Computed values

cinnabar-type HgSe (P3221), -1.5% biaxial strain in the (11-20) plane by r2SCAN+D3(BJ) => lowest q = 0 optical phonon frequency ν$_{opt}$ (minus sign if imaginary) 31.21 1/cm
rhombohedral cesium hexafluoroiodate(V) (R-3m) by EV93 => ⟨ε$_{∞}$⟩ 2.271, long-wavelength refractive index n$_{∞}$ averaged over polarisation directions 1.507, refractive index difference n$_{e}$ − n$_{o}$ 0.023